Relaxed structures from a DFT study of interstitial Ta in InAl3P4 (P-43m)

They can include metastable forms and reference structures, such as a clean host or a free molecule. Learned potentials proposed many of the starting structures, and made any amorphous part.

A periodic cell (Al36In12P48Ta, charge +3, atomic moments summing to 1.2 μB), relaxed in r2SCAN:
97
Lattice="5.5794 11.1589 5.5794 5.5794 5.5794 -11.1589 -5.5794 11.1589 -5.5794" pbc="T T T"
P 1.439 18.171 -15.265
Al 2.798 16.742 -13.923
P 1.434 15.29 -12.489
In -0.234 17.007 -11.406
Al 2.965 13.768 -11.252
Al 2.803 19.505 -11.183
In 5.569 22.322 -11.165
P 4.116 9.741 -9.751
Ta 1.376 15.346 -9.79
P 1.454 12.636 -9.714
P -1.319 15.292 -9.735
P 4.098 15.274 -9.717
P 1.444 18.08 -9.725
P 4.11 20.844 -9.723
P 7.031 23.783 -9.698
Al 5.595 8.434 -8.436
Al 2.82 11.158 -8.351
Al 5.611 19.558 -8.405
Al 2.777 22.295 -8.393
Al 5.567 25.087 -8.36
Al 5.599 13.917 -8.349
Al -0.082 13.766 -8.2
Al 2.946 16.83 -8.224
P 3.952 7.195 -7.217
P 1.419 9.742 -7.055
P 1.454 15.272 -7.071
P 1.449 20.843 -7.06
P 4.114 23.758 -7.058
P 7.034 9.691 -7.035
P -1.562 12.537 -6.968
P 4.135 12.607 -7.037
P 7.041 15.277 -7.045
P 4.195 18.278 -6.974
P 7.048 20.872 -7.042
Al 2.732 8.435 -5.574
In 5.598 11.153 -5.571
Al 2.823 13.915 -5.571
Al 8.377 13.935 -5.583
In 5.603 16.707 -5.568
In -0.022 16.768 -5.567
Al 8.375 19.521 -5.603
Al 2.764 19.558 -5.558
In 5.55 22.297 -5.621
Al 2.811 25.085 -5.605
In -0.011 11.142 -5.532
Al -2.823 13.958 -5.54
P 1.483 7.013 -4.151
P -1.479 9.684 -4.103
P 4.134 9.692 -4.136
P 1.462 12.613 -4.13
P 7.042 12.613 -4.128
P -1.446 15.277 -4.133
P 4.125 15.277 -4.13
P 9.72 15.279 -4.128
P 1.467 18.185 -4.126
P 7.022 18.211 -4.147
P 4.128 20.873 -4.122
Al 8.307 16.697 -2.863
Al 2.824 5.584 -2.792
Al 5.566 8.347 -2.786
Al 0.048 8.378 -2.832
Al 2.801 11.152 -2.792
Al 5.586 13.935 -2.793
Al 0.022 13.961 -2.796
Al -2.781 16.731 -2.787
Al 2.791 16.725 -2.789
Al -0.011 19.513 -2.799
Al 5.566 19.522 -2.794
Al 2.737 22.273 -2.815
P -1.381 6.958 -1.571
P 1.487 4.104 -1.49
P 4.115 7.04 -1.458
P 1.456 9.697 -1.457
P -1.447 12.619 -1.474
P 4.126 12.609 -1.475
P 7.043 15.279 -1.45
P -1.463 18.189 -1.464
P 4.116 18.194 -1.466
P 1.435 20.839 -1.458
P 1.454 15.287 -1.45
In 0.059 5.565 -0.021
Al 2.794 8.382 0.011
In 0.023 11.19 -0.033
In 5.585 11.164 -0.023
Al 2.79 13.932 -0.022
In 5.57 16.737 -0.017
Al 2.782 19.519 -0.011
P 4.142 9.707 1.442
P 7.053 12.623 1.44
P 4.131 15.258 1.424
P 1.462 7.034 1.453
P 1.464 12.606 1.457
Al 2.775 16.694 2.726
Al 2.802 11.145 2.779
Al 5.58 13.939 2.77
P 4.123 12.616 4.104
In 5.572 11.159 5.558

A periodic cell (Al36In12P48Ta, charge +1, atomic moments summing to 1.2 μB), relaxed in r2SCAN:
97
Lattice="5.5794 11.1589 5.5794 5.5794 5.5794 -11.1589 -5.5794 11.1589 -5.5794" pbc="T T T"
Al 2.784 22.291 -13.94
Al 2.68 16.573 -13.835
P 4.102 12.626 -12.627
P 1.368 15.215 -12.521
Al 2.782 19.529 -11.172
In 5.542 11.2 -11.143
Al 2.793 13.92 -11.123
In -0.034 16.752 -11.105
In 5.552 22.358 -11.114
P 4.14 9.676 -9.719
P 1.446 12.591 -9.686
P -1.472 15.259 -9.684
P 4.129 15.284 -9.708
P 1.465 18.199 -9.699
P 7.028 18.175 -9.706
P 4.119 20.846 -9.705
P 7.046 23.784 -9.682
Al 5.603 8.366 -8.363
Al 2.835 11.159 -8.405
Al 5.58 13.94 -8.369
Al 2.793 16.735 -8.372
Al -0.001 19.523 -8.363
Al 5.578 19.513 -8.372
Al 2.774 22.294 -8.37
Al 8.366 22.299 -8.366
Al 5.547 25.078 -8.369
Al -0.001 13.942 -8.349
P 4.139 7.01 -7.057
P 1.558 9.588 -7.14
P 7.029 9.702 -7.028
P -1.494 12.647 -7.009
P 4.112 12.614 -7.034
P 1.459 15.277 -7.043
P 7.032 15.267 -7.039
P 4.117 18.19 -7.039
P 7.033 20.848 -7.037
P 1.447 20.85 -7.028
P 4.105 23.748 -7.036
In 0.163 10.968 -5.747
Al -2.909 14.065 -5.72
Al 2.841 8.321 -5.57
In -5.554 11.152 -5.58
In 5.57 11.164 -5.574
Al 2.771 13.948 -5.578
Al 8.365 13.939 -5.584
In -0.003 16.707 -5.581
In 5.57 16.719 -5.597
Al 2.781 19.515 -5.579
Al 8.369 19.508 -5.592
In 5.577 22.304 -5.583
Al 2.785 25.089 -5.578
Ta -1.387 12.535 -4.195
P 1.451 7.044 -4.135
P -1.498 9.709 -4.085
P 4.118 9.701 -4.122
P -4.067 12.62 -4.115
P 1.423 12.648 -4.087
P 7.036 12.607 -4.122
P -1.465 15.22 -4.114
P 4.121 15.269 -4.127
P 9.713 15.275 -4.137
P 1.448 18.177 -4.128
P 7.044 18.159 -4.144
P 4.12 20.853 -4.124
Al 2.794 5.596 -2.81
Al 0 8.372 -2.783
Al 2.771 11.147 -2.784
Al 5.578 13.937 -2.791
Al 8.371 16.709 -2.796
Al 2.815 16.754 -2.803
Al -0.005 19.512 -2.798
Al 5.567 19.474 -2.844
Al 2.787 22.3 -2.777
Al 0.14 14.065 -2.665
P 1.364 4.201 -1.522
P 4.124 7.022 -1.454
P 1.458 9.685 -1.452
P -1.466 12.624 -1.512
P 4.116 12.605 -1.464
P 7.035 15.266 -1.456
P -1.465 18.186 -1.466
P 4.13 18.202 -1.452
P 1.452 20.844 -1.461
P 1.521 15.365 -1.363
Al 2.795 8.352 0.005
In -0.004 11.152 -0.026
In 5.576 11.153 0
Al 2.81 13.92 0.026
In 5.586 16.73 -0.01
Al 2.78 19.53 0
P 4.129 15.281 1.45
P 1.462 7.023 1.464
P 4.125 9.693 1.45
P 7.041 12.598 1.462
Al 2.787 11.136 2.787
Al 5.555 13.919 2.766
P 4.125 12.594 4.122

A periodic cell (Al36In12P48Ta, charge -1), relaxed in r2SCAN:
97
Lattice="5.5794 11.1589 5.5794 5.5794 5.5794 -11.1589 -5.5794 11.1589 -5.5794" pbc="T T T"
Al 2.702 16.656 -13.863
P 1.415 15.224 -12.568
Al 2.814 13.918 -11.156
Al 2.786 19.521 -11.196
In -0.003 16.731 -11.137
In 5.568 22.331 -11.15
P 4.153 9.673 -9.728
P 1.465 12.602 -9.711
P -1.45 15.252 -9.7
P 4.133 15.28 -9.717
P 1.468 18.196 -9.71
P 4.121 20.848 -9.717
Al 5.624 8.355 -8.373
Al 2.842 11.154 -8.428
Al 5.589 13.937 -8.393
Al 2.787 16.724 -8.383
Al 0.005 19.506 -8.373
Al 5.586 19.515 -8.391
Al 2.791 22.294 -8.375
Al 5.575 25.078 -8.384
Al -2.751 11.158 -8.349
Al 0.003 13.918 -8.347
P 1.573 9.581 -7.154
P 4.149 7.01 -7.056
P 4.125 12.613 -7.062
P 7.043 15.265 -7.054
P 4.127 18.184 -7.058
P 7.044 20.846 -7.051
P 7.031 9.717 -7.036
P -1.46 12.637 -7.013
P 1.462 15.275 -7.046
P 1.458 20.845 -7.041
P 4.12 23.756 -7.044
In 0.181 10.977 -5.754
Al -2.861 14.032 -5.657
Al 2.843 8.309 -5.574
Al -2.763 8.393 -5.572
In -5.536 11.162 -5.567
In 5.572 11.16 -5.586
Al 2.77 13.92 -5.589
Al 8.38 13.939 -5.591
In -0.007 16.704 -5.576
In 5.578 16.712 -5.61
Al 2.795 19.509 -5.591
Al 8.387 19.509 -5.603
In 5.592 22.304 -5.591
Al 2.793 25.093 -5.583
Ta -1.385 12.534 -4.201
P 7.058 18.153 -4.16
P 1.462 7.035 -4.13
P -1.482 9.732 -4.103
P 4.13 9.688 -4.13
P -4.094 12.627 -4.109
P 1.431 12.644 -4.118
P 7.047 12.606 -4.13
P -1.469 15.263 -4.118
P 4.127 15.261 -4.146
P 9.716 15.268 -4.138
P 1.462 18.184 -4.135
P 4.132 20.846 -4.139
Al 5.58 19.469 -2.854
Al 2.809 5.577 -2.817
Al -0.007 8.394 -2.817
Al 2.767 11.161 -2.831
Al 5.58 13.933 -2.805
Al -2.781 16.708 -2.803
Al 2.816 16.739 -2.816
Al 8.385 16.712 -2.797
Al 0.012 19.521 -2.796
Al 0.073 14.033 -2.718
P 1.414 4.157 -1.514
P -1.446 7.035 -1.484
P 4.125 7.022 -1.464
P 1.461 9.705 -1.473
P -1.477 12.64 -1.486
P 4.122 12.6 -1.479
P 7.038 15.265 -1.468
P -1.458 18.191 -1.473
P 4.132 18.196 -1.472
P 1.471 20.854 -1.467
P 1.507 15.324 -1.415
In -0.003 5.593 -0.005
Al 2.789 8.361 -0.019
In -0.02 11.168 -0.046
In 5.585 11.152 -0.014
Al 2.811 13.924 0.003
In 5.593 16.739 -0.018
P 1.47 7.028 1.447
P 4.134 9.69 1.436
P 1.46 12.595 1.441
P 4.138 15.278 1.438
P 1.475 18.192 1.448
P 7.054 12.59 1.45
Al 2.799 11.138 2.772
Al 5.576 13.921 2.759
Al 2.799 16.726 2.779
P 4.136 12.591 4.107

A periodic cell (Al36In12P48Ta, charge +5), relaxed in r2SCAN:
97
Lattice="5.5794 11.1589 5.5794 5.5794 5.5794 -11.1589 -5.5794 11.1589 -5.5794" pbc="T T T"
P 1.42 15.25 -12.578
Al 2.795 13.913 -11.157
In -0.018 16.734 -11.149
Al 2.804 19.521 -10.904
P 4.085 9.748 -9.742
P 1.456 12.615 -9.706
P -1.456 15.279 -9.713
P 4.09 15.277 -9.694
P 1.423 18.155 -9.655
P 4.167 20.896 -9.657
Al 5.337 8.374 -8.379
Al 2.751 11.164 -8.361
Al 0.007 13.957 -8.408
Al 5.575 25.068 -8.371
Al 5.588 13.987 -8.341
Al 2.812 16.739 -8.328
Al 5.591 19.521 -8.319
Al 0.013 19.55 -8.331
Al 2.79 22.317 -8.318
P -1.424 12.59 -7.078
P 4.115 12.626 -7.07
P 4.085 7.01 -7.007
P 1.45 9.699 -7.039
P 7.015 9.735 -7.004
P 1.464 15.246 -7.034
P 7.039 15.306 -7.024
P 4.122 18.197 -7.021
P 1.459 20.861 -7.011
P 7.033 20.875 -7.03
P 4.123 23.78 -7.027
Al -2.796 13.954 -5.824
In 0.164 16.905 -5.719
Al 2.754 8.377 -5.575
In 0.013 11.155 -5.601
Al 2.831 13.971 -5.569
Al 8.354 13.983 -5.567
In 5.586 16.756 -5.569
Al 2.811 19.543 -5.572
Al 8.326 19.528 -5.584
In 5.574 22.318 -5.581
In 5.443 11.325 -5.42
P -1.415 9.67 -4.162
P 1.506 12.574 -4.159
P 1.456 7.035 -4.127
P 4.128 9.665 -4.119
P -4.141 12.601 -4.145
P 7.08 12.627 -4.096
P -1.422 15.314 -4.149
P 4.151 15.282 -4.125
P 9.702 15.285 -4.083
P 1.486 18.207 -4.081
P 7.035 18.205 -4.117
P 4.135 20.864 -4.125
Al 2.801 5.585 -2.832
Al 0.005 8.333 -2.787
Al -2.786 10.92 -2.79
Al 2.834 11.158 -2.77
Al 0.258 13.941 -2.778
Ta -2.781 13.962 -2.784
Al 5.589 13.963 -2.772
Al 2.844 16.738 -2.792
Al 8.324 16.736 -2.793
Al 5.575 19.529 -2.796
Al 0.015 19.563 -2.807
Al 2.789 22.316 -2.838
P 1.42 4.168 -1.497
P -1.466 7.034 -1.469
P 4.091 7.047 -1.466
P 1.469 9.695 -1.491
P 4.14 12.617 -1.461
P 4.135 18.201 -1.46
P 1.501 20.864 -1.46
P -1.423 12.593 -1.426
P 1.506 15.316 -1.416
P 7.037 15.284 -1.448
P -1.412 18.248 -1.415
In -0.013 5.605 -0.016
Al 2.821 8.407 0.008
In 5.594 11.176 0.003
Al 2.842 13.941 0.009
Al 8.365 13.949 -0.008
In 5.581 16.739 -0.009
In 0.021 16.753 0.017
Al 2.791 19.488 -0.007
In 0.175 11.008 0.172
P 1.425 7.084 1.423
P 4.132 15.296 1.449
P 4.139 9.727 1.456
P 7.044 12.625 1.453
P 1.479 12.656 1.476
P 1.468 18.192 1.465
Al 5.578 13.949 2.744
Al 2.798 5.837 2.796
Al 2.798 11.159 2.795
Al 2.79 16.72 2.787
P 4.11 12.667 4.106
In 5.411 11.007 5.408

A periodic cell (Al36In12P48Ta, atomic moments summing to 0.6 μB), relaxed in r2SCAN:
97
Lattice="5.5794 11.1589 5.5794 5.5794 5.5794 -11.1589 -5.5794 11.1589 -5.5794" pbc="T T T"
Al 2.678 16.59 -13.834
P 1.381 15.199 -12.534
In 5.567 11.188 -11.158
Al 2.796 19.521 -11.2
Al 2.806 13.908 -11.136
In -0.019 16.739 -11.121
In 5.566 22.345 -11.14
P 4.158 9.672 -9.73
P 1.46 12.588 -9.694
P -1.461 15.253 -9.693
P 4.132 15.28 -9.716
P 1.478 18.194 -9.716
P 4.126 20.843 -9.722
Al 5.63 8.359 -8.378
Al -2.765 11.142 -8.366
Al 2.847 11.148 -8.418
Al 0.002 13.928 -8.351
Al 5.585 13.945 -8.383
Al 2.793 16.725 -8.381
Al 0.013 19.507 -8.374
Al 5.587 19.512 -8.387
Al 2.787 22.287 -8.379
Al 5.559 25.066 -8.379
P 4.157 7.011 -7.063
P 1.57 9.579 -7.147
P 4.124 12.612 -7.052
P 4.127 18.183 -7.055
P 7.041 9.711 -7.041
P -1.481 12.635 -7.031
P 1.464 15.271 -7.044
P 7.041 15.268 -7.047
P 1.457 20.844 -7.038
P 7.044 20.843 -7.048
P 4.112 23.744 -7.042
In 0.188 10.999 -5.762
Al -2.845 14.063 -5.678
Al 2.849 8.308 -5.575
Al -2.776 8.39 -5.57
In -5.537 11.152 -5.574
In 5.58 11.161 -5.585
Al 2.78 13.933 -5.581
Al 8.378 13.944 -5.587
In 0.002 16.714 -5.586
In 5.579 16.718 -5.604
Al 2.795 19.507 -5.592
Al 8.384 19.506 -5.598
In 5.591 22.3 -5.59
Al 2.791 25.089 -5.584
Ta -1.388 12.536 -4.195
P 7.057 18.155 -4.152
P 1.457 7.039 -4.132
P 4.139 9.684 -4.134
P -1.485 9.752 -4.094
P -4.06 12.599 -4.11
P 1.453 12.64 -4.099
P 7.05 12.606 -4.129
P -1.471 15.28 -4.112
P 4.129 15.268 -4.135
P 9.719 15.271 -4.135
P 1.461 18.181 -4.133
P 4.133 20.84 -4.139
Al 2.799 5.582 -2.811
Al -0.004 8.392 -2.804
Al 2.789 11.147 -2.816
Al 5.584 13.932 -2.802
Al -2.788 16.73 -2.793
Al 2.816 16.745 -2.805
Al 8.385 16.711 -2.796
Al 0.009 19.52 -2.799
Al 5.577 19.467 -2.849
Al 0.1 14.063 -2.734
P 1.396 4.167 -1.51
P -1.458 7.04 -1.482
P 4.125 7.024 -1.464
P 1.47 9.697 -1.472
P -1.471 12.605 -1.518
P 4.126 12.6 -1.474
P 7.041 15.264 -1.466
P -1.457 18.198 -1.468
P 4.133 18.2 -1.456
P 1.47 20.849 -1.469
P 1.508 15.334 -1.398
Al 2.796 8.36 -0.011
In -0.007 11.154 -0.043
In 5.586 11.15 -0.011
Al 2.813 13.92 0.009
In 5.594 16.732 -0.014
P 4.135 9.691 1.44
P 1.459 12.593 1.442
P 4.139 15.276 1.441
P 1.465 7.035 1.453
P 7.051 12.591 1.452
P 1.477 18.196 1.46
Al 2.798 11.137 2.777
Al 5.572 13.917 2.762
Al 2.797 16.719 2.783
P 4.137 12.59 4.115

A periodic cell (Al36In12P48Ta, charge +2, atomic moments summing to 1.8 μB), relaxed in r2SCAN:
97
Lattice="5.5794 11.1589 5.5794 5.5794 5.5794 -11.1589 -5.5794 11.1589 -5.5794" pbc="T T T"
Al 2.645 16.6 -13.8
P 4.101 12.633 -12.631
P 4.111 23.763 -12.621
P 1.365 15.192 -12.519
In 5.547 11.2 -11.152
Al 2.769 19.539 -11.153
Al 2.793 13.911 -11.112
In -0.032 16.742 -11.103
In 5.554 22.359 -11.114
P 4.143 9.677 -9.728
P 1.44 12.586 -9.678
P 7.036 12.6 -9.692
P -1.475 15.254 -9.68
P 4.123 15.278 -9.699
P 1.459 18.193 -9.695
P 7.026 18.178 -9.695
P 4.122 20.848 -9.703
P 7.051 23.791 -9.682
Al 2.841 11.155 -8.41
Al 5.577 13.938 -8.359
Al 2.794 16.736 -8.366
Al 8.361 16.711 -8.366
Al 5.574 19.515 -8.363
Al 2.77 22.291 -8.368
Al 8.363 22.3 -8.366
Al 5.536 25.068 -8.374
Al 5.587 8.375 -8.349
Al 8.347 11.141 -8.346
Al 0.001 13.942 -8.345
P 1.579 9.561 -7.161
P 4.139 6.999 -7.052
P 7.02 9.702 -7.02
P -1.473 12.61 -6.963
P 4.105 12.61 -7.028
P 1.454 15.276 -7.038
P 7.028 15.263 -7.034
P 4.113 18.19 -7.031
P 9.692 18.179 -7.035
P 1.444 20.848 -7.026
P 7.028 20.854 -7.035
P 4.099 23.745 -7.035
In 0.201 10.955 -5.782
Al -2.935 14.082 -5.697
Al 2.845 8.313 -5.564
In 5.566 11.168 -5.564
Al 2.767 13.949 -5.579
Al 8.358 13.935 -5.579
In 0.01 16.731 -5.591
In 5.563 16.71 -5.596
Al 2.779 19.519 -5.575
Al 8.357 19.511 -5.588
In 5.572 22.305 -5.583
Al 2.781 25.088 -5.579
Ta -1.402 12.548 -4.177
P 1.443 7.048 -4.133
P 4.114 9.7 -4.118
P -1.463 9.77 -4.117
P -4.093 12.607 -4.112
P 1.382 12.609 -4.111
P 7.033 12.605 -4.116
P -1.463 15.243 -4.117
P 4.111 15.263 -4.12
P 9.704 15.273 -4.131
P 1.447 18.181 -4.118
P 7.037 18.152 -4.145
P 4.117 20.858 -4.119
Al 2.792 5.6 -2.813
Al 0.005 8.382 -2.778
Al 5.576 8.366 -2.78
Al 2.77 11.135 -2.771
Al 5.576 13.936 -2.787
Al 8.359 16.707 -2.793
Al 2.816 16.758 -2.799
Al -0.015 19.511 -2.796
Al 5.559 19.467 -2.85
Al 2.773 22.292 -2.775
Al 0.121 14.08 -2.642
P 1.363 4.192 -1.534
P 4.117 7.023 -1.453
P -1.47 12.611 -1.484
P 4.111 12.603 -1.464
P 1.44 20.846 -1.458
P 1.455 9.685 -1.44
P 7.028 15.267 -1.448
P 1.528 15.36 -1.361
P 4.127 18.209 -1.444
Al 2.794 8.349 0.015
In 0.009 11.138 0.005
In 5.572 11.147 0.001
Al 2.811 13.914 0.033
In 5.579 16.73 -0.005
Al 2.775 19.542 -0.004
In -0.007 22.299 -0.013
P 4.12 9.692 1.455
P 7.039 12.598 1.465
P 4.124 15.28 1.453
Al 5.545 13.911 2.761

A periodic cell (Al36In12P48Ta, charge +4, atomic moments summing to 0.5 μB), relaxed in r2SCAN:
97
Lattice="5.5794 11.1589 5.5794 5.5794 5.5794 -11.1589 -5.5794 11.1589 -5.5794" pbc="T T T"
P 1.421 15.318 -12.653
P 4.081 18.216 -12.638
Al 2.777 13.954 -11.371
In -0.021 16.766 -11.188
Al 2.803 19.566 -11.153
P 4.176 9.658 -9.754
P 1.438 12.538 -9.728
P -1.478 15.323 -9.744
P 4.183 15.302 -9.735
P 1.421 18.232 -9.737
P 7.063 18.206 -9.663
P 4.134 20.882 -9.705
Al 5.597 8.336 -8.372
Al 2.796 10.929 -8.399
Al 5.808 13.942 -8.383
Al -0.176 13.981 -8.381
Ta 2.783 13.954 -8.384
Al 2.762 16.922 -8.375
Al 5.583 19.553 -8.382
Al 2.792 22.32 -8.372
Al 5.58 25.104 -8.415
P 4.109 7.045 -7.061
P 7.029 9.704 -7.051
P 4.107 23.822 -7.058
P 1.428 9.672 -7.008
P -1.478 12.599 -7.029
P 4.165 12.578 -7.029
P 7.072 15.308 -7.003
P 4.143 18.223 -7.019
P 1.46 20.879 -7.032
P 7.066 20.86 -7.035
P 1.428 15.296 -6.93
In 5.421 22.192 -5.728
Al 2.791 8.337 -5.579
In -0.016 11.156 -5.581
Al -2.814 13.95 -5.588
Al 8.411 13.94 -5.576
In 5.595 16.757 -5.573
Al 2.776 19.547 -5.578
Al 8.373 19.488 -5.591
In 5.679 11.079 -5.455
In -0.14 16.895 -5.45
Al 2.751 13.999 -5.352
P 1.453 7.033 -4.128
P -1.456 9.701 -4.136
P 4.097 9.691 -4.12
P -4.116 12.609 -4.135
P 1.432 12.568 -4.083
P 7.056 12.651 -4.106
P -1.456 15.247 -4.126
P 4.176 15.311 -4.087
P 9.711 15.291 -4.135
P 1.494 18.198 -4.104
P 7.048 18.192 -4.118
P 4.121 20.851 -4.094
Al 2.759 5.581 -2.794
Al 0.003 8.375 -2.827
Al 5.584 8.403 -2.774
Al 2.811 11.149 -2.762
Al -2.783 11.156 -2.833
Al 0.012 13.963 -2.773
Al -2.761 16.722 -2.772
Al 2.797 16.73 -2.754
Al 8.37 16.719 -2.795
Al 0.01 19.538 -2.78
Al 5.578 19.49 -2.792
Al 2.76 22.311 -2.795
Al 5.595 13.943 -2.746
P 1.458 4.119 -1.471
P -1.432 7.013 -1.496
P 4.102 7.057 -1.498
P 1.455 9.673 -1.457
P -1.446 18.193 -1.469
P 4.119 18.197 -1.453
P 1.459 20.861 -1.453
P 4.119 12.616 -1.449
P 1.459 15.277 -1.444
P 7.036 15.294 -1.446
In 0.148 11.336 -0.148
In 0.016 5.572 -0.029
Al 2.815 8.39 0.003
In 5.583 11.173 0.005
Al 8.336 13.947 0
Al 2.809 13.963 0.005
In 5.571 16.74 -0.002
In 0.012 16.752 -0.007
Al 2.789 19.527 -0.009
P 1.508 6.989 1.416
P 4.145 9.698 1.45
P 1.466 18.197 1.448
P 7.037 12.617 1.46
P 4.133 15.281 1.456
Al 2.834 11.147 2.787
Al 5.58 13.945 2.783
Al 2.786 16.73 2.751
P 4.131 12.615 4.109
In 5.581 11.16 5.566

A periodic cell (Al18In6P24Ta, charge +3, atomic moments summing to 0.9 μB), relaxed in r2SCAN with forces of up to 0.26 eV/Å left:
49
Lattice="-5.5794 -5.5794 5.5794 -5.5794 5.5794 5.5794 -5.5794 0 -11.1589" pbc="T T T"
P -7.04 -1.44 -9.69
P -7.093 1.427 -7.013
Al -8.365 -2.768 -5.71
In -5.468 0.085 -5.7
Al -8.406 2.79 -5.584
P -6.974 -1.378 -4.186
P -9.747 1.476 -4.152
P -9.787 -4.167 -4.15
Al -11.366 -2.805 -2.825
Ta -8.357 -2.803 -2.803
Al -2.78 -0.008 -2.78
Al -8.339 0.183 -2.822
Al -11.178 2.792 -2.812
Al -5.583 2.788 -2.762
P -12.613 1.443 -1.482
P -7.013 -4.171 -1.371
P -9.727 -1.444 -1.437
P -4.097 -1.442 -1.427
P -7.009 1.476 -1.414
P -9.711 4.057 -1.445
In -5.564 -0.007 0.007
Al -8.344 2.792 0.024
In -11.247 0.088 0.091
Al -8.344 -2.804 0.194
P -12.596 -1.509 1.43
P -4.134 1.455 1.447
P -9.734 -4.15 1.501
P -7.005 -1.419 1.492
P -9.671 1.44 1.459
P -7.036 4.137 1.461
Al -5.583 -2.794 2.796
Al -13.943 -0.169 2.786
Al -8.345 0.012 2.821
Al -2.821 -0.001 2.765
Al -11.024 2.809 2.793
Al -5.584 2.768 2.781
P -7.052 -4.104 4.11
P -9.681 -1.469 4.094
P -4.149 -1.439 4.107
P -7.031 1.468 4.135
In -5.686 5.47 5.439
Al -8.39 -2.809 5.575
In -5.594 -0.002 5.562
Al -8.352 2.784 5.588
In -11.01 -0.106 5.682
P -7.084 -1.42 6.994
P -9.693 1.487 7.053
Al -8.39 0.005 8.362
P -9.689 -1.472 9.674

A periodic cell (Al18In6P24Ta, charge +4, atomic moments summing to 0.6 μB), relaxed in r2SCAN with forces of up to 0.11 eV/Å left:
49
Lattice="-5.5794 -5.5794 5.5794 -5.5794 5.5794 5.5794 -5.5794 0 -11.1589" pbc="T T T"
Al -8.355 -0.028 -8.353
P -9.724 -1.473 -6.908
P -7.087 1.363 -6.931
Al -8.237 -3.007 -5.691
In -5.52 -0.028 -5.55
Al -8.352 2.782 -5.542
Ta -9.765 -1.392 -4.185
P -9.685 -4.127 -4.119
P -12.452 -1.464 -4.134
P -7.113 -1.465 -4.105
P -9.69 1.323 -4.114
P -12.597 4.107 -4.109
Al -2.791 0.004 -2.791
Al -11.133 2.784 -2.794
Al -11.211 -3.004 -2.621
Al -8.177 0.152 -2.577
P -9.648 -1.468 -1.5
P -4.154 -1.426 -1.476
P -12.514 1.356 -1.53
P -9.693 4.104 -1.465
P -7.011 -4.142 -1.437
P -15.242 -1.473 -1.431
P -6.916 1.568 -1.331
Al -8.291 -2.837 0.032
In -11.145 -0.04 0.036
Al -8.37 2.835 0.047
In -5.519 -0.002 0.057
P -9.726 1.466 1.431
P -9.698 -4.113 1.463
P -12.602 -1.482 1.483
P -7.004 -1.442 1.476
P -4.066 1.468 1.503
P -7.024 4.171 1.457
Al -8.401 -0.009 2.748
Al -5.537 2.86 2.739
Al -5.598 -2.845 2.806
Al -11.084 -2.748 2.813
Al -13.892 -0.013 2.843
Al -11.157 2.748 2.832
P -7.166 1.629 3.973
P -7.03 -4.151 4.128
P -9.643 -1.429 4.17
In -5.805 0.243 5.336
In -5.605 5.554 5.543
Al -8.328 -2.833 5.568
In -11.127 0.007 5.594
Al -8.426 2.851 5.593
P -9.67 1.458 7.054
Al -8.363 -0.027 8.362

A periodic cell (Al18In6P24Ta, charge +4, atomic moments summing to 0.6 μB), relaxed in r2SCAN with forces of up to 0.14 eV/Å left:
49
Lattice="-5.5794 -5.5794 5.5794 -5.5794 5.5794 5.5794 -5.5794 0 -11.1589" pbc="T T T"
P -7.016 -1.419 -9.675
P -7.05 1.468 -7.037
Al -8.383 -2.733 -5.62
In -5.65 -0.01 -5.588
Al -8.448 2.744 -5.595
P -9.848 -3.996 -4.25
P -7.056 -1.467 -4.106
P -9.735 1.443 -4.125
Al -5.527 2.639 -2.923
Al -5.619 -2.78 -2.765
Al -11.244 -2.734 -2.801
Al -8.431 -0.002 -2.822
Al -2.817 -0.005 -2.785
Al -11.186 2.748 -2.832
Al -13.933 0.003 -2.741
P -9.712 -1.481 -1.47
P -4.142 -1.47 -1.461
P -9.62 4.128 -1.48
P -12.602 1.475 -1.416
P -7.047 1.465 -1.443
Ta -7.159 4.206 -1.362
In -0.07 -0.004 -0.058
Al -8.391 -2.787 -0.004
In -11.171 -0.036 -0.037
In -5.545 -0.026 0.049
Al -8.398 2.488 0.245
P -9.675 -4.199 1.379
P -7.078 -1.456 1.446
P -7.028 4.132 1.364
P -12.664 -1.466 1.496
P -4.135 1.439 1.47
P -9.833 1.342 1.568
Al -14.083 0.211 2.516
Al -5.636 -2.723 2.844
Al -8.391 -0.04 2.829
Al -2.802 0.007 2.8
Al -5.566 2.745 2.794
P -7.102 -4.103 4.098
P -9.855 -1.483 4.141
P -4.147 -1.408 4.127
P -12.643 1.341 4.143
P -7.078 1.462 4.119
P -4.151 4.135 4.12
Al -8.42 -2.821 5.607
In -5.618 0.01 5.574
Al -8.326 2.848 5.581
In -10.916 0.199 5.777
P -7.105 -1.416 7.007
P -9.604 1.615 7.178

A periodic cell (Al18In6P24Ta, charge +5), relaxed in HSE06 with forces of up to 0.16 eV/Å left:
49
Lattice="-5.5794 -5.5794 5.5794 -5.5794 5.5794 5.5794 -5.5794 0 -11.1589" pbc="T T T"
P -7.053 -1.45 -9.675
P -7.117 1.419 -7.017
Al -8.384 -2.787 -5.82
In -5.444 0.145 -5.726
Al -8.419 2.797 -5.596
P -9.749 1.471 -4.169
P -9.724 -4.148 -4.141
P -7.011 -1.44 -4.147
Al -11.413 -2.787 -2.809
Ta -8.371 -2.784 -2.79
Al -2.758 -0.001 -2.762
Al -8.372 0.236 -2.789
Al -11.17 2.797 -2.834
Al -5.574 2.796 -2.748
P -12.592 1.424 -1.525
P -7.019 -4.147 -1.436
P -9.734 -1.441 -1.429
P -4.076 -1.423 -1.405
P -6.995 1.472 -1.41
P -9.731 4.049 -1.423
In -5.553 -0.001 0.019
Al -8.322 2.797 0.019
In -11.293 0.146 0.14
Al -8.358 -2.786 0.241
P -12.589 -1.529 1.422
P -9.625 1.421 1.44
P -4.139 1.471 1.448
P -9.732 -4.157 1.523
P -6.992 -1.419 1.492
P -7.054 4.126 1.48
Al -2.839 0.003 2.74
Al -5.583 -2.807 2.789
Al -13.949 -0.229 2.789
Al -8.323 0.002 2.839
Al -10.91 2.792 2.809
Al -5.584 2.768 2.788
P -7.045 -4.087 4.12
P -9.685 -1.457 4.093
P -4.169 -1.421 4.085
P -7.026 1.471 4.132
In -5.747 5.416 5.408
Al -8.4 -2.809 5.574
In -5.606 0 5.554
Al -8.34 2.772 5.588
In -10.989 -0.163 5.744
P -7.084 -1.421 6.982
P -9.697 1.493 7.04
Al -8.404 -0.002 8.339
P -9.686 -1.459 9.674
